PBEsol gives the band of the Si-H stretch of SiH bonded to Ge and two Si (one mode per cell) at the reacting site after the step SiH3CH3(g) → SiH2CH3* + H* (at the two atoms of one dimer (bare Si and bare Ge)) on clean Si(001)-(2×1) surface (A_cell = 2.4 nm²) (remark: not checked against measurements; the product may have lower forms; rough, from few k-points) an IIR per cell (in-plane, x + y) of 12 km/mol. r2SCAN gives (10-11) cleavage of hexagonal Be (space group P6_3/mmc) (split where the atomic layer spacing is 1.43 Å) a broken-bond density of 76.0 per nm² and an elastic stiffness C′_33 (x′_3 along the plane normal) of 339 GPa. r2SCAN+rVV10 predicts that H adatom on clean GaP(110) (surface concentration 0.80E14 cm-2) (remark: the gap nearly closes, so it's sensitive to the cell and method) has a shortest H-P bond length between adsorbate and surface of 1.41 Å. r2SCAN predicts that hexagonal TaN (space group P-6m2) (WC prototype, [2-1-10] tensile loading, all other stresses zero) has an energy relative to the unstrained structure at 15% tensile strain of 332.3 meV atom⁻¹, an energy relative to the unstrained structure at 17.5% tensile strain of 427.6 meV atom⁻¹, an energy relative to the unstrained structure at 20% tensile strain of 527.6 meV atom⁻¹, an energy relative to the unstrained structure at 22.5% tensile strain of 630.1 meV atom⁻¹, an energy relative to the unstrained structure at 25% tensile strain of 732.9 meV atom⁻¹ and an energy relative to the unstrained structure at 27.5% tensile strain of 833.9 meV atom⁻¹. optB88-vdW//rev-vdW-DF2 gives CO on Mo(110) with 11.4 preadsorbed O atoms per nm² (lateral cell area: 1.75 nm²) (remark: the same calculation in rev-vdW-DF2 missed its lab check on clean surfaces; the layer rearranges into a higher form than its reference, and a lower one may exist; the layer has a lower arrangement that the search missed; the clean surface's cell may differ in width) a change in E_ads with respect to the pristine surface (positive = less strongly bound) of 0.78 eV. PBE0-D3(BJ)/SMD//B3LYP-D4 with no outer waters gives the aqueous half-reaction [RuOF3(OH)(H2O)] + 2 H⁺ + 2 e⁻ ⇌ [RuF3(OH)(H2O)2] (remark: the same calculation in ωB97M-V/SMD missed its lab check; the method's mean absolute error on like measurements is 0.38 V) a standard redox potential (vs. SHE) of 1.64 V. r2SCAN + Boltzmann transport predicts that MnP-type NiSi(010) with 7.9 F atoms/nm², randomly deposited and annealed (averaged over 2 independent structures, in-plane cell area 114 Å²) (remark: this method missed its lab check on pure metals) has a 1 - p (0 for a specular surface) of 0.783, a thickness-normalized surface resistivity contribution, Δρ·t per surface, thick film, current-direction average of 16.99 μΩ cm nm, a (ρ − ρ_bulk)·d per surface of a thick film, current parallel to [100] of 13.73 μΩ cm nm and a (ρ − ρ_bulk)·d per surface of a thick film, current parallel to [001] of 20.25 μΩ cm nm. r2SCAN+rVV10 gives the reaction [C4H10N]* + Ru(tmm)(CO)3 → [C4H10N]Ru(tmm)(CO)2* + CO (Ru(tmm)(CO)3 = tricarbonyl(trimethylenemethane)ruthenium) at a full inhibitor layer of butylamine (bound by BuNH2 → C4H10N* + ½ H2; 5.6 per nm²), less one molecule per cell, on bare (100) face of TiN (slab cell with a surface area of 1.78 nm²) (remark: not checked against measurements; a higher saddle may lie on the way; a spectator ligand has slipped on or left its metal; an unconfirmed saddle; its electronic state is in doubt) a reaction barrier from the adsorbed state of 2.37 eV. r2SCAN+rVV10 predicts that wurtzite Ga0.75Sc0.25N doped with 4.17% Y on the cation sites (cell relaxed to zero stress, single Ga34Sc12Y2N48 SQS, all units switched together via the layered hexagonal phase) (remark: not checked against measurements) has an activation barrier for ferroelectric switching of 243.5 meV per formula unit and an energy offset of the reversed-polarization state from the starting state, without dopant migration of 4.2 meV per formula unit. PBE0-D3(BJ)//ωB97X-D3(BJ) predicts that gaseous Ta(NEt2)2 (name: bis(diethylamido)tantalum) (remark: not checked against measurements) has a vertical IE of 5.42 eV. optB88-vdW//rev-vdW-DF2 gives the reaction AlBr2I* → AlBrI* + Br* on Al/Sc-terminated Al3Sc(111) (remark: this method puts whole depositions too far uphill) a surface reaction energy ΔE, each adsorbate in its own cell of -0.07 eV. HSE06 predicts that a defect pair of an interstitial F atom and a Ge vacancy in zinc-blende SiGe (an ordered alloy, charge -1, spin 1, about Cs symmetry, nucleus: Si with 1 F at 1.63 Å and 3 Si at 2.34 Å, part of the defect, 4.12 Å from the atom with the most spin) (remark: the isotropic part lacks core polarization) has a smallest-magnitude principal value of the ²⁹Si hyperfine tensor of 0.02 MHz, an intermediate-magnitude principal value of the ²⁹Si hyperfine tensor of -0.65 MHz and a largest-magnitude principal component of A(²⁹Si) of -0.67 MHz.